First-principles data

At the r2SCAN+rVV10 level, non-polar orthorhombic (Pbcn) HfO2 with Y on 6.25% of the cation sites and compensating vacancies on 1.56% of the O sites, with the dopants filling adjacent cation planes in turn, normal to the polar phase's c axis (fully relaxed Hf30Y2O63 supercell) (remark: not checked against measurements) shows a ΔE vs. Pca2_1 of 80.3 meV per formula unit.

According to r2SCAN meta-GGA, Cl_i diffusion in α-quartz germania (path: the lowest for long-range travel along one line, charge +1) (remark: not checked against measurements) has a minimum eigenvalue of ΔP_ij = P_ij(saddle) − ⟨P_ij(ground state)⟩, averaged over orientations, P being the elastic dipole tensor (positive for expansion) of -2.2 eV, an intermediate principal value of the saddle-point elastic dipole tensor relative to the orientation-averaged ground state (positive = expansive) of 3.8 eV and a max. principal value of the migration dipole tensor, transition state minus orientational average of the ground state (> 0 for expansion) of 5.8 eV.

According to rev-vdW-DF2//r2SCAN+rVV10, the reaction In(CH3)3(g) → In(CH3)2* + CH3* (dissociative adsorption) at two atoms of one trimer (bare As and bare As) on clean (111)B surface of InAs with 2×2 reconstruction (1.92 nm² surface cell) (remark: not checked against measurements) has an E_ads before reaction (negative = bound) of -0.56 eV and a ΔE_rxn from the separated reactants to the product, at the most favourable site found of -1.06 eV.

According to r2SCAN meta-GGA, an O atom (bonded to 2 Ga and 1 Zn; 3.18 Å from the defect) at interstitial H (charge -1; as H on metal; nearest metals Ga at 1.5 Å, Ga at 2.6 Å, Ga at 2.8 Å, Ga at 3.1 Å and Zn at 3.1 Å) in amorphous Ga-Zn-O with Ga:Zn = 2:1 (remark: not checked against measurements; a learned potential made the glass; usually not the lowest form at this charge; includes a lasting rearrangement of the glass; without the cell's charged background, about 0.2 eV higher per unit of positive charge; with the core hole its sign may differ) has an initial-state O 1s binding energy relative to the average for oxygen in the defect-free film of 0.01 eV and an initial-state ΔBE(O 1s) vs. the same atom without the defect of -0.14 eV.